Calculated properties

At the optB88-vdW//rev-vdW-DF2 level, the step AlBr(ad) + H(ad) → Al(ad) + HBr(ad) on the Al termination of Al3Ti(110) (remark: the same calculation in rev-vdW-DF2 missed its lab check; only an estimate, as no saddle converged) shows an activation barrier from the separately adsorbed reactants of 1.87 eV.

At the rev-vdW-DF2 level, the step in which adsorbed CH2CHCHCO and adsorbed O react to give adsorbed CHCHCHCO and adsorbed OH on Rh(111) (remark: this method missed its lab check) shows an activation barrier from the separately adsorbed reactants of 1.58 eV.

According to rev-vdW-DF2, the step IrCl* + H* ⟶ HCl* + Ir* on the Ir(111) slab (remark: this method missed its lab check; only an estimate, as no saddle converged) has an activation barrier from the separately adsorbed reactants of 2.05 eV.

According to r2SCAN+rVV10//rev-vdW-DF2, Al(CH3)3Cl* + WCl4* → Al(CH3)2Cl* + W(CH3)Cl4* on W(110) (remark: the same calculation in rev-vdW-DF2 missed its lab check; a bond is so stretched that an adsorbate may be little more than its pieces; the barrier may be far too high, as the path may not begin at the reactant's lowest pose; the path may not begin at the reactant's pose; only an estimate, as no saddle converged) has an activation barrier from the separately adsorbed reactants of 2.00 eV.

According to RPBE//rev-vdW-DF2, the reaction MoH2Cp2* + H* → MoHCp2* + H2* on Si-terminated Mo3Si(110) has an activation barrier from the separately adsorbed reactants of 0.20 eV.

At the optB88-vdW//rev-vdW-DF2 level, the reaction Ru(PhEt)(chd)* + O* → Ru(cyclo[C(CH2CH2)CHCHCHCHCH])(chd)* + OH* on Ru(10-15) (PhEt: ethylbenzene, chd: 1,3-cyclohexadiene) (remark: the same calculation in rev-vdW-DF2 missed its lab check; a bond is so stretched that an adsorbate may be little more than its pieces; the barrier may be far too high, as the path may not begin at the reactant's lowest pose) shows an activation barrier from the separately adsorbed reactants of 1.95 eV.

According to rev-vdW-DF2, the reaction Mo(acac)* + H* → Mo* + Hacac* on Mo(110) (Hacac: acetylacetone (enol), acac: acetylacetonate) (remark: this method missed its lab check; the barrier may be far too high, as the path may not begin at the reactant's lowest pose; only an estimate, as no saddle converged) has an activation barrier from the separately adsorbed reactants of 1.41 eV.

At the rev-vdW-DF2 level, the IrSi(011) surface step from IrCl(CO)3* + H* to Ir(CO)3* + HCl* (terminating layer Si, crystal axes b < a < c) (remark: this method missed its lab check; the barrier may be too low, as DFT didn't follow the whole path; a much lower path may exist) shows an activation barrier from the separately adsorbed reactants of 1.34 eV.

At the optB88-vdW//rev-vdW-DF2 level, the reaction MoCl5* + H* → MoCl4* + HCl* on Si-terminated tetragonal MoSi2(112) (remark: the same calculation in rev-vdW-DF2 missed its lab check; only an estimate, as no saddle converged) shows an activation barrier from the separately adsorbed reactants of 1.83 eV.

At the RPBE//rev-vdW-DF2 level, the surface step SiN(CH3)2* + H* → HN(CH3)2* + Si* over Si-terminated CoSi2(111) shows an activation barrier from the separately adsorbed reactants of 1.39 eV.

At the optB88-vdW//rev-vdW-DF2 level, the reaction AlI2* + CuI* → AlI3* + Cu* on Al-terminated θ-CuAl2(001) (remark: the same calculation in rev-vdW-DF2 missed its lab check; the saddle is only one stage's, and another may be higher; DFT didn't follow the whole path) shows an activation barrier from the separately adsorbed reactants of 0.52 eV.

At the optB88-vdW//rev-vdW-DF2 level, the elementary step Ni(CH2CHCH2)* + H* → Ni* + CH3CHCH2* on NiSi2(111) with Si termination (remark: the same calculation in rev-vdW-DF2 missed its lab check; the saddle is only one stage's, and another may be higher; DFT didn't follow the whole path) shows an activation barrier from the separately adsorbed reactants of 2.14 eV.

According to r2SCAN+rVV10//rev-vdW-DF2, the reaction TiCpCl3* + H* → TiCl3* + CpH* on Al-terminated γ-TiAl(110) (remark: the same calculation in rev-vdW-DF2 missed its lab check; the energy of spin polarization is rev-vdW-DF2's; the path may rise further; only an estimate, as no saddle converged; the slab's lower magnetic state isn't used) has an activation barrier from the separately adsorbed reactants of 0.89 eV.

According to r2SCAN+rVV10//rev-vdW-DF2, the step in which adsorbed CH3C and adsorbed O react to give adsorbed CH2C and adsorbed OH on Cu(111) (remark: the same calculation in rev-vdW-DF2 missed its lab check) has an activation barrier from the separately adsorbed reactants of 0.91 eV.

According to r2SCAN+rVV10//rev-vdW-DF2, the reaction RhH* + H* → Rh* + H2* on Si-terminated MnP-type RhSi(011) (axes b < a < c) (remark: the same calculation in rev-vdW-DF2 missed its lab check; the saddle is only one stage's, and another may be higher; DFT didn't follow the whole path) has an activation barrier from the separately adsorbed reactants of 1.14 eV.

At the optB88-vdW//rev-vdW-DF2 level, the conversion of adsorbed Ni(tmeda)Cl2 and adsorbed AlI2 to adsorbed Ni(tmeda)Cl and adsorbed AlClI2 on the Al/Ni termination of NiAl(110) (tmeda: tetramethylethylenediamine) (remark: the same calculation in rev-vdW-DF2 missed its lab check; further bonds break past the saddle; the top lies below the separated reactants or products) shows an activation barrier from the separately adsorbed reactants of -0.03 eV.

According to rev-vdW-DF2, the reaction RuCl4* + AlCl2* → AlCl3* + RuCl3* on Al-terminated RuAl(100) (remark: this method missed its lab check; the saddle is only one stage's, and another may be higher; DFT didn't follow the whole path) has an activation barrier from the separately adsorbed reactants of 0.28 eV.